First-principles data

Random substitution of nitrogen by hydrogen in TaN (P-6m2) (5.9 per 100 lattice sites, or 12% of the N sites) was studied in PBEsol, where its shortest distance from H to the nearest H equals 1.86 Å, its shortest distance from H to the nearest N equals 2.18 Å, its shortest distance from H to the nearest Ta equals 1.87 Å, its shortest distance from N to the nearest N equals 2.85 Å, its shortest distance from N to the nearest Ta equals 2.17 Å and its shortest distance from Ta to the nearest Ta equals 2.76 Å.